Calculated properties

Compound, Space group, Theory, Mixing enthalpy with respect to R-3m Mg2Zn3Al and R-3m Li2Zn3Al [meV atom⁻¹]
LiMgZn3Al, R3m, r2SCAN+D3(BJ), -21.30